First-principles data

With HSE06 on r2SCAN geometries, we obtain for an In atom (bonded to 6 O; 3.78 Å from the defect) at an O vacancy holding two H (charge 0; as two H on metals; the missing O was bonded to 4 In; nearest metals In at 2.1 Å, In at 2.4 Å, In at 2.7 Å, In at 2.8 Å and In at 3.5 Å) in glassy In2O3 (remark: such values missed their lab check, which had only other elements; a learned potential made the glass; includes a lasting rearrangement of the glass) a ¹¹⁵In NMR quadrupolar coupling parameter C_Q of 170 MHz. Calculations on an In atom (bonded to 6 O; to 5 O without the defect; 2.72 Å from the defect) at interstitial H (charge +1; as a hydroxyl; nearest metals Zn at 2.4 Å, Zn at 2.4 Å, In at 2.7 Å, In at 2.7 Å and In at 2.7 Å) in amorphous InGaZnO4 with a low mass density of 5.24 g cm⁻³ with r²SCAN (remark: such values missed their lab check, which had only other elements; a learned potential made the glass) yield a ¹¹⁵In NMR quadrupolar coupling parameter C_Q of 192 MHz and an asymmetry parameter of the nuclear quadrupole interaction of 0.37. Calculations on an In atom (bonded to 5 O; 3.59 Å from the defect) at an O vacancy holding one H (charge -1; as H on metal; the missing O was bonded to 3 In and 1 Zn; nearest metals In at 1.9 Å, Zn at 2.3 Å, In at 2.3 Å, In at 2.5 Å and In at 3.7 Å) in amorphous oxide with a metal composition of In:Ga:Zn = 5:1:3 with LAK on r2SCAN geometries (remark: such values missed their lab check, which had only other elements; a learned potential made the glass; it may ionize in a larger cell; metals trap two of the electrons, and in HSE06 such forms are almost never as stable as charge +1) yield a ¹¹⁵In NMR quadrupolar coupling parameter C_Q of -253 MHz. Calculations on an In atom (with a share of the trapped electrons; neighbours O at 2.14, 2.16, 2.28 and 2.60 Å; nearest metal In at 2.84 Å; 4.36 Å from the defect) at interstitial H (charge -1; as a hydroxyl; nearest metals Ga at 2.4 Å, In at 2.5 Å, In at 2.6 Å, Zn at 2.7 Å and In at 3.0 Å) in amorphous oxide with a metal composition of In:Ga:Zn = 2:1:1 with LAK on r2SCAN geometries (remark: such values missed their lab check, which had only other elements; a learned potential made the glass; it may ionize in a larger cell; metals trap two of the electrons, and in HSE06 such forms are almost never as stable as charge +1) yield a ¹¹⁵In NMR quadrupolar coupling parameter C_Q of -375 MHz and an asymmetry parameter of the nuclear quadrupole interaction of 0.53. With r²SCAN, we obtain for an In atom (bonded to 6 O; 3.58 Å from the defect) at interstitial H (charge -1; as a hydroxyl; nearest metals In at 2.6 Å, Ga at 2.8 Å, Ga at 2.8 Å, In at 2.9 Å and Ga at 3.0 Å) in a-In-Ga-O (cation ratio In:Ga = 3:1) (remark: such values missed their lab check, which had only other elements; a learned potential made the glass; it may ionize in a larger cell; metals trap two of the electrons, and in HSE06 such forms are almost never as stable as charge +1) a ¹¹⁵In NMR quadrupolar coupling parameter C_Q of -273 MHz and an asymmetry parameter of the nuclear quadrupole interaction of 0.47. With LAK on r2SCAN geometries, we obtain for an In atom (bonded to 6 O; 3.72 Å from the defect) at interstitial H (charge -1; as a hydroxyl; nearest metals Ga at 2.4 Å, Zn at 2.5 Å, Ga at 2.8 Å, Ga at 2.9 Å and In at 3.0 Å) in amorphous oxide with a metal composition of In:Ga:Zn = 4:2:3 (remark: such values missed their lab check, which had only other elements; a learned potential made the glass; it may ionize in a larger cell; metals trap two of the electrons, and in HSE06 such forms are almost never as stable as charge +1; includes a lasting rearrangement of the glass) a ¹¹⁵In NMR quadrupolar coupling parameter C_Q of 153 MHz. Calculations on an In atom (bonded to 5 O; 2.57 Å from the defect) at an O vacancy holding two H (charge 0; as two H on metals; the missing O was bonded to 4 In; nearest metals In at 2.1 Å, In at 2.1 Å, In at 2.3 Å, In at 2.5 Å and In at 3.5 Å) in a-In-Zn-O (cation ratio In:Zn = 1:1) with LAK on r2SCAN geometries (remark: such values missed their lab check, which had only other elements; a learned potential made the glass; includes a lasting rearrangement of the glass) yield a ¹¹⁵In NMR quadrupolar coupling parameter C_Q of 234 MHz. Calculations on an In atom (bonded to 6 O at 2.07 to 2.52 Å) in amorphous oxide with a metal composition of In:Ga:Zn = 3:1:2 (melt-quench model no. 4, without defects) with LAK on r2SCAN geometries (remark: such values missed their lab check, which had only other elements; a learned potential made the glass) yield a ¹¹⁵In NMR quadrupolar coupling parameter C_Q of -244 MHz.